First-principles data

[r²SCAN with HSE06 band edges] diamond cubic Si (Fd-3m), Pd on Si's site: zero phonon line (electron capture at charge +1) = 0.66 eV
[r²SCAN with HSE06 band edges] ferroelectric LiTaO3 (R3c), Mn on Ta's site (remark: this method missed its lab check on levels): zero phonon line (hole capture at charge -2) = 3.39 eV, relaxation energy (hole capture at charge -2) = 1.15 eV, mean phonon energy (hole capture at charge -2) = 78 meV, lower bound on the Huang Rhys factor (hole capture at charge -2) = 14.6, classical barrier to nonradiative capture (hole capture at charge -2) = 1.09 eV, emission width at 300 K (hole capture at charge -2) = 0.74 eV
[HSE06] ScAl7N8 (Cm), Pb on Sc's site, an ordered alloy (remark: a charge may not be stable; this method missed its lab check on levels): zero phonon line (hole capture at charge 0) = 3.77 eV, relaxation energy (hole capture at charge 0) = 0.93 eV, mean phonon energy (hole capture at charge 0) = 73 meV, lower bound on the Huang Rhys factor (hole capture at charge 0) = 12.8, classical barrier to nonradiative capture (hole capture at charge 0) = 2.15 eV, emission peak if radiative (hole capture at charge 0) = 2.83 eV
[DD-RSH-CAM] Al1 Ga1 Sb2 (P-4m2), platinum atom occupying an aluminum lattice site (Pt_Al), ordered alloy (remark: may be too deep): zero phonon line (electron capture at charge 0) = 0.69 eV, relaxation energy (electron capture at charge 0) = 0.15 eV, mean phonon energy (electron capture at charge 0) = 15 meV, lower bound on the Huang Rhys factor (electron capture at charge 0) = 10.1, classical barrier to nonradiative capture (electron capture at charge 0) = 0.50 eV, emission peak if radiative (electron capture at charge 0) = 0.54 eV
[DD-RSH-CAM] Al3 As4 In1 (P-43m), cobalt atom occupying an aluminum lattice site (Co_Al), ordered alloy (remark: may be too deep; this method missed its lab check on levels): zero phonon line (electron capture at charge 0) = 2.01 eV, relaxation energy (electron capture at charge 0) = 0.13 eV, mean phonon energy (electron capture at charge 0) = 27 meV, lower bound on the Huang Rhys factor (electron capture at charge 0) = 4.7, classical barrier to nonradiative capture (electron capture at charge 0) = 6.89 eV, emission peak if radiative (electron capture at charge 0) = 1.88 eV
[r²SCAN with HSE06 band edges] c-boron monoarsenide, calcium atom occupying a boron lattice site (Ca_B) (remark: this method missed its lab check on levels): zero phonon line (electron capture at charge 0) = 1.01 eV, relaxation energy (electron capture at charge 0) = 0.25 eV, mean phonon energy (electron capture at charge 0) = 33 meV, classical barrier to nonradiative capture (electron capture at charge 0) = 0.59 eV, emission width at 300 K (electron capture at charge 0) = 0.28 eV
[r²SCAN with HSE06 band edges] Ga3AlP4 (P-43m), Nb on Ga's site, an ordered alloy: zero phonon line (electron capture at charge +1) = 1.54 eV, relaxation energy (electron capture at charge +1) = 0.12 eV, emission width at 300 K (electron capture at charge +1) = 0.18 eV
[DD-RSH-CAM] cubic zinc monosulfide, potassium interstitial (K_i) (remark: a lower state may be missing; this method missed its lab check on levels): zero phonon line (hole capture at charge 0) = 3.63 eV, relaxation energy (hole capture at charge 0) = 0.90 eV, mean phonon energy (hole capture at charge 0) = 24 meV, classical barrier to nonradiative capture (hole capture at charge 0) = 2.08 eV, emission peak if radiative (hole capture at charge 0) = 2.73 eV, emission width at 300 K (hole capture at charge 0) = 0.52 eV
[r²SCAN with HSE06 band edges] ordered inverse spinel dizinc stannate (P4_122), molybdenum interstitial (Mo_i) (remark: a lower state may be missing; the guest may have taken a host atom's site; an unsure finite-size correction): zero phonon line (hole capture at charge +3) = 1.82 eV, relaxation energy (hole capture at charge +3) = 0.79 eV, mean phonon energy (hole capture at charge +3) = 64 meV, lower bound on the Huang Rhys factor (hole capture at charge +3) = 12.4, classical barrier to nonradiative capture (hole capture at charge +3) = 0.34 eV, emission width at 300 K (hole capture at charge +3) = 0.58 eV
[r²SCAN with HSE06 band edges] trigonal yttrium oxide fluoride, silver interstitial (Ag_i) (remark: a lower state may be missing): zero phonon line (hole capture at charge -1) = 5.27 eV, relaxation energy (hole capture at charge -1) = 1.54 eV, mean phonon energy (hole capture at charge -1) = 43 meV, classical barrier to nonradiative capture (hole capture at charge -1) = 2.26 eV, emission width at 300 K (hole capture at charge -1) = 0.73 eV
[r²SCAN with HSE06 band edges] Al7 B1 N8 (Cm), lithium interstitial (Li_i), ordered alloy (remark: a lower state may be missing; the carriers may be the host's own): zero phonon line (hole capture at charge 0) = 3.87 eV, relaxation energy (hole capture at charge 0) = 1.41 eV, mean phonon energy (hole capture at charge 0) = 84 meV, classical barrier to nonradiative capture (hole capture at charge 0) = 1.07 eV, emission width at 300 K (hole capture at charge 0) = 0.84 eV
[r²SCAN+rVV10 with HSE06 band edges] zinc-blende CdTe (F-43m), Pd on Cd's site: zero phonon line (hole capture at charge -1) = 0.88 eV, relaxation energy (hole capture at charge -1) = 0.16 eV, mean phonon energy (hole capture at charge -1) = 12 meV, lower bound on the Huang Rhys factor (hole capture at charge -1) = 13.4, classical barrier to nonradiative capture (hole capture at charge -1) = 0.78 eV, emission width at 300 K (hole capture at charge -1) = 0.22 eV
[r²SCAN+rVV10 with HSE06 band edges] 2H-MoTe2 (P63/mmc), Pb on Mo's site: zero phonon line (hole capture at charge -1) = 0.77 eV, relaxation energy (hole capture at charge -1) = 0.04 eV, emission width at 300 K (hole capture at charge -1) = 0.10 eV
[r²SCAN with HSE06 band edges] hafnium zirconate (HfZrO4) (Cmmm), platinum atom occupying a zirconium lattice site (Pt_Zr) (remark: a charge may not be stable): zero phonon line (hole capture at charge -1) = 3.30 eV, relaxation energy (hole capture at charge -1) = 1.35 eV, mean phonon energy (hole capture at charge -1) = 57 meV, lower bound on the Huang Rhys factor (hole capture at charge -1) = 23.5, classical barrier to nonradiative capture (hole capture at charge -1) = 0.71 eV, emission width at 300 K (hole capture at charge -1) = 0.73 eV
[r²SCAN with HSE06 band edges + a polaron self-interaction correction] Mg1 Se4 Zn3 (P-43m), nitrogen atom occupying a selenium lattice site (N_Se), ordered alloy (remark: this method missed its lab check on levels): zero phonon line (electron capture at charge 0) = 2.38 eV, relaxation energy (electron capture at charge 0) = 0.76 eV, mean phonon energy (electron capture at charge 0) = 16 meV, lower bound on the Huang Rhys factor (electron capture at charge 0) = 47.0, classical barrier to nonradiative capture (electron capture at charge 0) = 0.85 eV, emission width at 300 K (electron capture at charge 0) = 0.48 eV
[DD-RSH-CAM] Mg1 Se8 Zn7 (F-43m), silicon atom occupying a selenium lattice site (Si_Se), ordered alloy, 16e, Zn×4 at 2.47 Å on average: zero phonon line (hole capture at charge -1) = 1.65 eV, relaxation energy (hole capture at charge -1) = 0.42 eV, mean phonon energy (hole capture at charge -1) = 25 meV, lower bound on the Huang Rhys factor (hole capture at charge -1) = 16.8, classical barrier to nonradiative capture (hole capture at charge -1) = 0.88 eV, emission peak if radiative (hole capture at charge -1) = 1.22 eV
[HSE06] CuAu-ordered GaAlAs2 (P-4m2), interstitial Ni, an ordered alloy (remark: a lower state may be missing; this method missed its lab check on levels): zero phonon line (electron capture at charge +1) = 1.16 eV, relaxation energy (electron capture at charge +1) = 0.19 eV, mean phonon energy (electron capture at charge +1) = 31 meV, lower bound on the Huang Rhys factor (electron capture at charge +1) = 6.2, classical barrier to nonradiative capture (electron capture at charge +1) = 1.23 eV, emission peak if radiative (electron capture at charge +1) = 0.97 eV
[HSE06] Al8SbAs7 (F-43m), Nb on Al's site, an ordered alloy, on the 16e site with 4 As neighbours at a mean 2.48 Å: zero phonon line (electron capture at charge +1) = 1.29 eV, relaxation energy (electron capture at charge +1) = 0.14 eV, mean phonon energy (electron capture at charge +1) = 37 meV, lower bound on the Huang Rhys factor (electron capture at charge +1) = 3.8, classical barrier to nonradiative capture (electron capture at charge +1) = 2.39 eV, emission peak if radiative (electron capture at charge +1) = 1.15 eV
[r²SCAN with HSE06 band edges] Aurivillius-phase SrBi2Ta2O9 (Cmc21), Ga on Sr's site (remark: this method missed its lab check on levels): zero phonon line (hole capture at charge -1) = 2.90 eV, relaxation energy (hole capture at charge -1) = 1.75 eV, mean phonon energy (hole capture at charge -1) = 31 meV, lower bound on the Huang Rhys factor (hole capture at charge -1) = 56.4, classical barrier to nonradiative capture (hole capture at charge -1) = 0.19 eV, emission width at 300 K (hole capture at charge -1) = 0.75 eV
[DD-RSH-CAM] rutile germanium oxide, Ge-site Gd (remark: this method missed its lab check on levels): zero phonon line (electron capture at charge 0) = 3.60 eV, relaxation energy (electron capture at charge 0) = 1.54 eV, mean phonon energy (electron capture at charge 0) = 60 meV, lower bound on the Huang Rhys factor (electron capture at charge 0) = 25.7, classical barrier to nonradiative capture (electron capture at charge 0) = 0.69 eV, emission peak if radiative (electron capture at charge 0) = 2.06 eV
[HSE06] Mg1 Se2 Zn1 (P-4m2), antimony atom occupying a selenium lattice site (Sb_Se), ordered alloy (remark: not checked against measurements): zero phonon line (hole capture at charge -1) = 1.58 eV, relaxation energy (hole capture at charge -1) = 0.45 eV, mean phonon energy (hole capture at charge -1) = 29 meV, lower bound on the Huang Rhys factor (hole capture at charge -1) = 15.6, classical barrier to nonradiative capture (hole capture at charge -1) = 0.71 eV, emission peak if radiative (hole capture at charge -1) = 1.13 eV
[r²SCAN with HSE06 band edges + a polaron self-interaction correction] YAG (yttrium aluminium garnet), scandium atom occupying an yttrium lattice site (Sc_Y): zero phonon line (electron capture at charge +1) = 5.33 eV, relaxation energy (electron capture at charge +1) = 1.51 eV, mean phonon energy (electron capture at charge +1) = 63 meV, lower bound on the Huang Rhys factor (electron capture at charge +1) = 24.0, classical barrier to nonradiative capture (electron capture at charge +1) = 2.42 eV, emission width at 300 K (electron capture at charge +1) = 0.79 eV
[DD-RSH-CAM] zinc-blende ZnSe (F-43m), Rh on Zn's site: zero phonon line (hole capture at charge -1) = 2.22 eV, relaxation energy (hole capture at charge -1) = 0.40 eV, mean phonon energy (hole capture at charge -1) = 18 meV, lower bound on the Huang Rhys factor (hole capture at charge -1) = 21.9, classical barrier to nonradiative capture (hole capture at charge -1) = 2.12 eV, emission peak if radiative (hole capture at charge -1) = 1.83 eV
[r²SCAN with HSE06 band edges] dysprosium sesquioxide (Dy2O3) (Ia-3), ruthenium interstitial (Ru_i) (remark: a lower state may be missing): zero phonon line (hole capture at charge +1) = 3.60 eV, relaxation energy (hole capture at charge +1) = 1.39 eV, mean phonon energy (hole capture at charge +1) = 49 meV, lower bound on the Huang Rhys factor (hole capture at charge +1) = 28.1, classical barrier to nonradiative capture (hole capture at charge +1) = 0.88 eV, emission width at 300 K (hole capture at charge +1) = 0.72 eV